First-principles data

optB88-vdW//r2SCAN+rVV10 predicts that the reaction O-H* + Hf(OtBu)4 → O-Hf(OtBu)3* + tBuOH (Hf(OtBu)4 = tetrakis(tert-butoxo)hafnium) at a full inhibitor layer of (dimethylamino)trimethylsilane (bound by SiMe3(NMe2) + H* → SiC3H9* + C2H7N; 2.8 per nm²), less one molecule per cell, on non-crystalline SiO2 with 4.1 surface OH groups per square nanometer (supercell area of 1.45 nm²) (remark: not checked against measurements; one patch of a glass that a learned potential made; the slab has a lower form) has a transition-state energy (relative to the separated reactants) of -0.72 eV, an activation barrier (from the adsorbed state) of 0.66 eV, a reaction energy (from the separated reactants to the adsorbed products) of -1.39 eV and a reaction energy (from the separated reactants to the separated products) of -0.67 eV.